First-principles data

[transition-state theory on HSE06-D3(BJ)//r2SCAN+rVV10 with a CCSD(T) cluster correction] α-cristobalite SiO2(101) with 4.9 F per nm², etch step (*O)2SiF2 + CHF3(g) → (*O)SiF3 + *OCHF2 (CHF3 breaking the Si-O back bond; once the site has reacted with 1 HF), 1.63 nm² cell (remark: r2SCAN+rVV10 missed its lab check on barriers): log₁₀[r(1 Torr, 25 °C)/s⁻¹] for reaction from the gas phase (r per free site) = -46.4, log₁₀[r(1 Torr, 250 °C)/s⁻¹] for reaction from the gas phase (r per free site) = -25.9, log₁₀[r(1 Torr, 600 °C)/s⁻¹] for reaction from the gas phase (r per free site) = -14.7, log10 of the elementary-step rate constant in s⁻¹ from the adsorbed state at T = 25 °C = -38.4, log10 of the elementary-step rate constant in s⁻¹ from the adsorbed state at T = 250 °C = -17.0
[detailed balance with unit sticking on rev-vdW-DF2] SiHBr3 surface species on an MoSi2(112) slab (tetragonal, Si-terminated) (remark: this method missed its lab check on binding energies): log10 of the rate constant for desorption in s⁻¹ at 200 °C = 12.0, log10 of the rate constant for desorption in s⁻¹ at 300 °C = 12.8, log10 of the rate constant for desorption in s⁻¹ at 400 °C = 13.2
[harmonic transition-state theory on rev-vdW-DF2] reaction CHC* + O* → C2* + OH* on the W(110) surface (remark: this method missed its lab check on barriers): 200 °C forward rate constant per site at unit coverages, log10(k/s⁻¹) = -5.1, 300 °C forward rate constant per site at unit coverages, log10(k/s⁻¹) = -1.9, 400 °C forward rate constant per site at unit coverages, log10(k/s⁻¹) = 0.4, log10 of the site-normalized backward rate constant in s⁻¹ at unit coverages, 300 °C = 8.0
[r²SCAN] Cu(111)/HfSi(010) interface (fcc/FeB structure), stacking from bottom to top, 12:2 coincidence cell, strain ≤ 2.3%, close-packed rows rotated by 1° from one crystal to the next (remark: this method missed its lab check; an idealized interface): work of adhesion between the lower Cu and the upper HfSi = 2.63 J m-2
[r2SCAN+rVV10 with HSE06 band edges] cubic ordered In0.75Al0.25As (P-43m), molybdenum on the aluminum site (MoAl), atomically ordered alloy (remark: a further charge may be stable): highest stable charge q = 1 e, lowest stable charge state = 0.00 e
[scalar-relativistic LDA] isolated Ag⁰–Ag⁰ atom pair, zero of energy at infinitely separated atoms, lowest electronic state obtained (remark: not checked against measurements): interatomic potential energy U(r) at r = 0.35 Å = 8587.1 eV, interatomic potential energy U(r) at r = 0.4 Å = 5896.9 eV, interatomic potential energy U(r) at r = 0.45 Å = 4237.8 eV, interatomic potential energy U(r) at r = 0.5 Å = 3142.5 eV, interatomic potential energy U(r) at r = 0.6 Å = 1789.8 eV, interatomic potential energy U(r) at r = 0.7 Å = 1018.2 eV
[optB88-vdW//rev-vdW-DF2] ring fragment cyclo[C(C(CH2)2)CH(O)CHC(C)CHCH] adsorbed on the Ru(0001) facet (remark: the same calculation in rev-vdW-DF2 missed its lab check): formation energy w.r.t. CH4(g) + H2O(g) + H2(g) = 8.65 eV
[RPBE//rev-vdW-DF2] CH3C(O)CHC(CH2)O on Si/Rh(111) at an Si precoverage of 15.9 atoms/nm², surface cell area 1.57 nm² (remark: the same calculation in rev-vdW-DF2 missed its lab check on clean surfaces; the clean surface's cell may differ in width): adsorption energy penalty vs. the clean surface (positive = weaker binding) = -0.16 eV